Simulation summary

transition-state theory on optB88-vdW//r²SCAN+rVV10 (no better than guessing on published processes) gives the initial uptake of RuO4 after the inhibitor (dimethylamino)dimethyl(octyl)silane (100 Pa; a full layer wherever it stays) on bare Cu(111) vs. methylated amorphous SiO₂ standing in for SiOCH, σ(Si-CH₃) = 2.8 nm⁻², σ(OH) = 1.4 nm⁻² (gas-phase precursor at a pressure of 10 Pa) (remark: r2SCAN+rVV10 missed its lab check on sticking probabilities; first steps on ideal surfaces, not a film's selectivity; one patch of a glass that a learned potential made; the limits are for a further step that takes 1 s or no time; the slab may have a lower form; this approach missed its lab check on selectivity; uptake on Cu(111) may be too high; uptake on SiOCH may be too low) a lower limit of log10 of the uptake-rate ratio Cu(111)/SiOCH at 250 °C of 7.4, a lower limit of log10 of the uptake-rate ratio Cu(111)/SiOCH at 350 °C of 6.7, an upper estimate of log10 of the uptake rate on Cu(111) relative to SiOCH at 250 °C of 10.4 and an upper estimate of log10 of the uptake rate on Cu(111) relative to SiOCH at 350 °C of 11.4.